DFT results

crystal; space group; case; theory; mean C–B distance (defect C to 3 B neighbours) [Å]
cubic boron nitride (BN); F-43m; V(B)-C(N), charge 0, C3v symmetry; PBEsol at r2SCAN's lattice; 1.555